Calculated properties

Rh2NiAl4 in R-3m by r2SCAN meta-GGA -> elastic modulus C33 262.2 GPa, elastic modulus C44 76.68 GPa, polycrystalline Poisson's ratio ν (Hill average) 0.288, polycrystalline longitudinal sound velocity 6.644 km/s, isotropic aggregate VS 3.622 km/s, Debye temperature from elastic constants 497.3 K
ScLiAlSn in Pmmm by HSE06 hybrid DFT -> isotropic aggregate VS 3.568 km/s, Debye temperature from elastic constants 438.3 K